r²SCAN-D4//ωB97X-D3(BJ) gives the In(CH3)3·(CH3)2NNH2 adduct preceding gas-phase protolysis to In(CH3N(CH3)NH)(CH3)2 and CH4 (spin singlet) (remark: not checked against measurements) an enthalpy relative to the separated reactants at 298 K of -75.8 kJ/mol.
r²SCAN+rVV10 gives a single aluminum adatom on tantalum (110) subjected to 1.5% in-plane biaxial compression a shortest interatomic distance to Ta at the top of the lowest hopping barrier of 2.63 Å, a saddle-point height over the outermost atom of the clean surface, lowest-energy hopping path of 2.08 Å, a Bader partial charge at the lowest-barrier hop's transition state of 0.11 e and an abs(μ$_{spin}$) on the adatom (Hirshfeld, easiest-hop saddle) of 0.00 μB.
rev-vdW-DF2//r²SCAN+rVV10 predicts that a neutral C atom on As's site in clean GaAs(110), strained by −3.0% in its plane (1.27 nm² cell) (remark: r2SCAN+rVV10 missed its lab check) has a surface segregation energy from the 6th atomic layer, negative if favorable of 0.87 eV, a ΔE$_{seg}$ from layer 6 to layer 2, negative when the atom prefers layer 2 of -0.02 eV, a segregation energy, 6th atomic layer → 3rd atomic layer (negative = favourable) of 0.18 eV and an energy change on moving the atom from the sixth to the fourth layer of -0.03 eV.
ωB97M-V/SMD//B3LYP-D4 predicts that the wet chemical oxidation of the In-Sb bond in InSb (cluster model In(OH)$_2$(H$_2$O)-SbH$_2$) by aqueous Br$_2$ (stepwise oxidation mechanism, 3 additional explicit waters, etchant concentration 1 mol/L) (remark: this method missed its lab check; the metal has fewer neighbors than in many solids, so may react far more easily than its film; the metal may hold too few waters; ωB97M-V's barriers on metals are below measured ones) has a ΔE‡_elec(gas) contribution to ΔG‡ (25 °C) of 21.5 kJ/mol, a continuum solvation correction ΔΔG_solv to the free-energy barrier at 25 °C of -1.0 kJ/mol, a ZPE part of the Gibbs barrier (25 °C) of 4.0 kJ/mol, a thermal enthalpy term in the activation free energy at 25 °C of -4.3 kJ/mol and a contribution of the entropy of activation to ΔG‡ at 25 °C (−TΔS‡) of 8.3 kJ/mol.
rev-vdW-DF2 predicts that PF$_3$-precovered (3.7 nm⁻²), Si-terminated Mo$_3$Si(110) with adsorbed SiCl$_4$ (simulation cell of 1.35 nm² in the surface plane) has a net Bader charge of the adsorbate of 0.01 e, a change in work function due to adsorption of -0.12 eV and a highest unscaled harmonic adsorbate frequency ω$_{max}$ of 594 cm-1.
HSE06 predicts that interstitial H in amorphous In-Sn oxide (In:Sn = 5:1) (remark: a learned potential made the glass; not checked against measurements; the RPA puts such levels lower in energy; some of its traps are shallow in r2SCAN, and may ionise in a larger cell) has a std. dev. of the charge-state transition level ε(+1/-1) over sites of 0.29 eV and a standard deviation of the (+1/-1) charge transition level over sites, after any downhill hop in each charge state of 0.29 eV.
r²SCAN on HSE06 geometries gives the calcium–arsenic complex (Ca$_{\mathrm{Ga}}$–As$_{\mathrm{N}}$) in GaN (charge +2, spin 1/2, about C1 symmetry, nucleus: N with 1 As at 1.88 Å, 2 Ga at 1.95 to 1.96 Å and 1 Ca at 2.22 Å, 1.88 Å from the atom with the most spin) (remark: in a test radical the isotropic part was over 25% off the all-electron value) a ¹⁴N Fermi contact hyperfine constant of 7.13 MHz and an axial part b of the ¹⁴N hyperfine interaction (A∥ = a$_{iso}$ + 2b) of 5.57 MHz.
harmonic transition-state theory on optB88-vdW//rev-vdW-DF2 gives the reaction Rh(C2H4)2(acac)* → Rh(C2H4)2* + acac* on Rh(111) precovered with 5.7 NH per nm² (1.57 nm² cell, acac: acetylacetonate) (remark: the same calculation in rev-vdW-DF2 missed its lab check on clean surfaces' barriers; the barrier may be far too high, as the path may not begin at the reactant's lowest pose; any barrier to entering the layer is left out; may be too fast, as any rise to the separated fragments isn't counted) a log10 γ (reaction probability per gas-phase collision with the surface, no blocking by the layer, 300 °C) of -4.5.
PBEsol gives randomly placed Mo atoms on W sites in WC (P-6m2) (11.8 per 100 lattice sites, or 24% of the W sites) a typical d$_{NN}$(Mo–Mo) of 2.85 Å, a typical separation of Mo from its nearest W neighbour of 2.82 Å, a typical separation of Mo from its nearest C neighbour of 2.19 Å, a typical d$_{NN}$(W–W) of 2.83 Å, a typical separation of W from its nearest C neighbour of 2.18 Å and a typical d$_{NN}$(C–C) of 2.82 Å.
collision-limit rate theory on ωB97M-V//ωB97X-D3(BJ) gives CuI(g) + (CH$_3$)$_3$CNH$_2$(g) → Cu((CH$_3$)$_3$CNH)(g) + HI(g) (remark: this method missed its lab check on rates; no saddle was found, and the real rate may be far lower; the pair may be trapped as a complex) a base-10 logarithm of an upper bound on the probability of reaction per collision (100 °C, high-pressure limit) of -25.6, a base-10 logarithm of an upper bound on the probability of reaction per collision (200 °C, high-pressure limit) of -20.3, a base-10 logarithm of an upper bound on the probability of reaction per collision (300 °C, high-pressure limit) of -16.8 and a base-10 logarithm of an upper bound on the probability of reaction per collision (400 °C, high-pressure limit) of -14.3.
r²SCAN on HSE06 geometries predicts that the calcium–calcium complex (Ca$_{\mathrm{Y}}$–Ca$_{\mathrm{Y}}$) in cubic Y$_2$O$_3$ (Ia-3, cubic) (charge -1, spin 1/2, on the Y site with 6 O at a mean 2.28 Å and the Y site with 6 O at a mean 2.28 Å, about C1 symmetry, nucleus: O with 2 Y at 2.29 to 2.32 Å and 2 Ca at 2.49 to 2.63 Å, with the most spin) (remark: this charge is never the stable one) has a ¹⁷O quadrupole coupling constant of -13.1 MHz and a local spin population from Voronoi analysis of 0.721 electrons.
HSE06 predicts that Be on C's site next to Be on C's site in C (Fd-3m) (in its lowest form at each charge) has a defect relaxation volume in charge state -1 at E$_F$ = E$_{VBM}$ of 6.8 Å^3, a charge-state -1 relaxation volume, Fermi level pinned to the conduction band edge of 5.9 Å^3, a lowest (most negative or least positive) strain derivative of the formation energy among defect orientations, (001) biaxial tension, charge state -1, Fermi level at the valence band maximum of -378 meV/%, a maximum dE_f/dε over defect orientations for biaxial tensile strain in the (001) plane, q = -1, E$_F$ at the VBM of -338 meV/%, a lowest slope of formation energy vs. tensile strain among defect orientations, uniaxial stress along [110], charge -1, Fermi level at the valence band maximum of -304 meV/% and a max ∂E$_{form}$/∂ε for [110] uniaxial stress, tension positive, maximum taken over orientations, charge state q = -1, ε$_F$ = VBM of -70 meV/%.
HSE06 predicts that the vacancy–barium complex (V$_{\mathrm{O}}$–Ba$_{\mathrm{Hf}}$) in baddeleyite-type HfO$_2$ (charge -3, spin 1/2, on the O site with 3 Hf at a mean 2.08 Å, about C1 symmetry, nucleus: Hf with 7 O at 2.11 to 2.24 Å, 3.23 Å from the atom with the most spin) has a local spin population from Voronoi analysis of 0.118 electrons, an integrated s spin density inside the atomic PAW sphere of 0.001 electrons, a p contribution to the site's PAW-sphere spin magnetisation of 0.002 electrons and a d-projected spin magnetization within the atom's PAW sphere of 0.096 electrons.
rev-vdW-DF2 on r²SCAN+rVV10 geometries gives one He atom in Na$_2$Si$_2$O$_5$ glass (remark: not checked against measurements; a learned potential made the glass) a solution energy at the most stable site (relative to the free gas, negative if bound, median of 5 cells) of -0.01 eV.
transition-state theory on ωB97M-V//r²SCAN+rVV10 with a CCSD(T) cluster correction predicts that the etch step (*N)2(*NH)SiF + HF(g) → (*N)2SiF2···*NH2 (HF adding across the Si-N back bond (to *NH)) on β-phase Si$_3$N$_4$(0001) with mixed surface termination, 6.0 NH$_2$ plus 6.0 NH per nm² (lateral cell area of 1.50 nm²) (remark: r2SCAN+rVV10 missed its lab check on barriers) has a log10 of the rate per empty site in s⁻¹ for gas-phase reactant at 1 Torr crossing the barrier at 250 °C of -6.3, a log10 of the rate per empty site in s⁻¹ for gas-phase reactant at 1 Torr crossing the barrier at 600 °C of -2.8, a log10 of the kinetic constant in s⁻¹ for the adsorbed molecule passing over the barrier at 25 °C of -13.1, a log10 of the kinetic constant in s⁻¹ for the adsorbed molecule passing over the barrier at 250 °C of -2.1 and a log10 of the kinetic constant in s⁻¹ for the adsorbed molecule passing over the barrier at 600 °C of 3.7.
HSE06 gives substitutional silver on the zirconium site in baddeleyite (ZrO$_2$) (charge 0, spin 1/2, about C1 symmetry, nucleus: O with 1 Ag at 1.98 Å and 2 Zr at 2.10 to 2.15 Å, 2.77 Å from the atom with the most spin) (remark: a lower, rearranged state exists) an isotropic hyperfine interaction with the oxygen-17 nucleus of -6.55 MHz, an anisotropic ¹⁷O hyperfine coupling constant b (A∥ = a + 2b) of -3.85 MHz, a ¹⁷O quadrupole coupling constant of -7.07 MHz, a nuclear quadrupole coupling asymmetry η of 0.37, a local spin population from Voronoi analysis of 0.021 electrons and an integrated s spin density inside the atomic PAW sphere of 0.001 electrons.
RPBE predicts that migration of Ta atoms through the bulk molybdenum lattice (remark: the same calculation in r2SCAN missed its lab check) has an energy difference between substitutional Ta and the most stable state of Ta there of 0.00 eV and a relative energy of the substitutional Ta–vacancy pair on Mo sites, referenced to the most stable Ta state there of 2.76 eV.
transition-state theory on r²SCAN+rVV10 gives an isolated Ga adatom on W(100) (remark: this method missed its lab check on barriers; the slab's magnetism may be an artefact; the prefactor is assumed, and may be tenfold off) an exchange rate per path with a surface atom at 25 °C of 6.5e-23 s⁻¹, an exchange rate per path with a surface atom at 100 °C of 6.7e-16 s⁻¹, an exchange rate per path with a surface atom at 250 °C of 6.7e-08 s⁻¹ and an exchange rate per path with a surface atom at 400 °C of 0.0018 s⁻¹.
r²SCAN+rVV10 predicts that the etch step (*O)SiF3 + CF4(g) → *OCF3 + SiF4(g) (CF4 breaking the last Si-O back bond; once the site has reacted with 1 HF) on α-quartz SiO$_2$(0001) surface with 9.7 F atoms/nm² (periodic slab with a lateral area of 1.44 nm²) has a change Δp in the outward component of the cell's electric dipole moment from the starting surface to the activated complex of 0.17 e Å and a Δμ$_⊥$ per cell (outward positive, post-step minus pre-step surface, any gas product gone) of 0.02 e Å.
HSE06 ΔSCF predicts that an Al atom (bonded to 5 O at 1.74 to 2.06 Å; 3.5 Å from the defect's centre; 2.1 Å into the amorphous Al2O3 from the interface) at an O vacancy with added S (charge +4; 1.3 Å into the amorphous In3GaZn2O8 from the interface) in a stack of a-Al$_2$O$_3$ on a-In$_3$GaZn$_2$O$_8$ (remark: atoms' shifts narrowly missed their lab check; one small model of the interface; includes a wider rearrangement of the stack; atoms move off their sites; the passivant doesn't stay bonded at the defect; the frozen core made Al's shifts 12% off in test molecules) has a ΔBE(Al 2p) vs. the interior mean of defect-free amorphous Al$_2$O$_3$ of 1.80 eV.
G0W0@ωB97X-D3(BJ)//ωB97X-D3(BJ) predicts that gaseous SiH2(OH)2 (name: dihydroxysilane) has an ionisation energy of occupied level 1, counted from the highest, degenerate levels grouped of 12.0 eV, an ionisation energy of occupied level 2, counted from the highest, degenerate levels grouped of 12.4 eV, an ionisation energy of occupied level 3, counted from the highest, degenerate levels grouped of 12.7 eV, an ionisation energy of occupied level 4, counted from the highest, degenerate levels grouped of 14.4 eV, an ionisation energy of occupied level 5, counted from the highest, degenerate levels grouped of 14.5 eV and an ionisation energy of occupied level 6, counted from the highest, degenerate levels grouped of 15.4 eV.
r²SCAN ΔSCF on r²SCAN+rVV10 geometries gives a C atom (bonded to 2 O and C, and to C of the surface) of intact adsorbed acetic acid on bare (11-20) face of 4H-SiC (adsorption density 0.93 nm⁻²) (remark: not checked against measurements; at best metastable, as a reacted form is lower) a C 1s core-level shift with respect to C bound to 2 O and another C in gaseous AcOH of -1.78 eV, a C 1s BE shift due to initial-state effects (ref. C bound to 2 O and C in AcOH vapour) of 0.98 eV and a C 1s BE shift due to final-state effects (ref. C bound to 2 O and C in AcOH vapour) of -2.76 eV.
rev-vdW-DF2//r²SCAN+rVV10 predicts that the etch reaction LaCl3(s) + dmpe(g) → LaCl3(dmpe)(g) (dmpe = 1,2-bis(dimethylphosphino)ethane) of bulk LaCl3 (P63/m) (remark: only r2SCAN+rVV10 has a lab check's verdict) has a ΔE$_{overall}$ per atom removed of 1.36 eV.
r²SCAN+rVV10 predicts that a substrate-free ultrathin film of anatase-type TiO$_2$ (parent space group I41/amd, (101) orientation, 6 cation layers) (2×1, no adsorbates, 2 Lu_Ti + 1 V_O / 39 Å², dopants mid-film) (remark: not checked against measurements) has a solution energy (taking up bixbyite Lu2O3 and giving off rutile TiO2) of 1.093 eV per Lu and an absolute change in vacuum-level offset upon doping of 0.51 eV.
HSE06 on r²SCAN geometries predicts that an O atom (bonded to 2 Ga and 1 Zn; 2.92 Å from the defect) at an O vacancy (charge 0; the missing O was bonded to 3 Ga; nearest metals Ga at 1.6 Å, Ga at 1.7 Å, Zn at 3.4 Å, Zn at 3.4 Å and Ga at 3.5 Å) in Ga-Zn-O in the amorphous phase (Ga:Zn at. ratio 2:1) (remark: such values missed their lab check; a learned potential made the glass; includes a lasting rearrangement of the glass; the sign means little, as η is near 1) has a nuclear quadrupole coupling constant C_Q of ¹⁷O of -4.57 MHz.
r²SCAN predicts that a Ga atom (bonded to 4 O; 2.76 Å from the defect) at an O vacancy (charge +2; the missing O was bonded to 1 In and 2 Ga; nearest metals Ga at 2.2 Å, In at 2.2 Å, Ga at 2.8 Å, Zn at 3.0 Å and In at 3.1 Å) in a-InGaZnO (In:Ga:Zn = 2:3:1) (remark: such values missed their lab check; a learned potential made the glass) has a ⁷¹Ga NMR quadrupolar coupling parameter C_Q of 27.0 MHz and an asymmetry parameter of the nuclear quadrupole interaction of 0.48.
r²SCAN gives cubic CdTe (F-43m, cubic) (under uniaxial compression along [111], all other stress components relaxed) a relative volume change at 24% compressive strain of -12.8 %.
r²SCAN on HSE06 geometries gives the fluorine–aluminum complex (F$_{\mathrm{O}}$–Al$_{\mathrm{Ti}}$) in rutile TiO$_2$ (P4$_2$/mnm, tetragonal) (charge +1, spin 1/2, about C1 symmetry, nucleus: O with 3 Ti at 1.93 to 1.98 Å, 2.74 Å from the atom with the most spin, mean of 2 alike) (remark: in a test radical the isotropic part was over 25% off the all-electron value) an isotropic hyperfine interaction with the oxygen-17 nucleus of -4.17 MHz and an anisotropic ¹⁷O hyperfine coupling constant b (A∥ = a + 2b) of -4.32 MHz.
HSE06-D3(BJ)//r²SCAN+rVV10 gives the etch step *AsH2 + *AsH → *As + AsH3(g) (AsH3 forming from AsH2 and a neighbouring AsH; once the site has reacted with 3 HBr) on bare GaAs(110) (1.35 nm² cell) (remark: not checked against measurements; the initial surface may have a lower form; the product's form varies between like surfaces) a reverse activation energy relative to the adsorbed products of 0.20 eV.
r²SCAN+rVV10//rev-vdW-DF2 gives the reaction Al(C2H5)2(Cp)* → Al(C2H5)2* + (Cp)* on Al-terminated Ni2Al3(10-11) (remark: the same calculation in rev-vdW-DF2 missed its lab check; the barrier may be too low, as DFT didn't follow the whole path) a transition-state energy relative to the gas-phase reactant of -1.99 eV.
LAK on r²SCAN geometries predicts that an In atom (bonded to 5 O; 3.70 Å from the defect) at an O vacancy (charge +2; the missing O was bonded to 4 In; nearest metals In at 2.1 Å, In at 2.2 Å, In at 2.4 Å, In at 2.6 Å and In at 3.5 Å) in In-Ga-O in the amorphous phase (In:Ga at. ratio 3:1) (remark: such values missed their lab check, which had only other elements; a learned potential made the glass; the structure isn't a minimum in HSE06) has a QCC C_Q for In-115 of 282 MHz.
rev-vdW-DF2 predicts that adsorbed RuH$_2$ on Al/Ru-terminated RuAl(110) (remark: some starts fell apart, so it may be short-lived) has a net Bader charge of the adsorbate of -1.09 e, a ΔWF on adsorption, 1.01 nm² per adsorbate of -0.02 eV and a highest unscaled harmonic adsorbate frequency ω$_{max}$ of 1423 cm-1.